First-principles data

| Crystal | Symmetry | Method | Cell volume per atom [Å³/atom] |
|---|---|---|---|
| Y2Ge3N4 | Imm2, No. 44 | r²SCAN | 14 |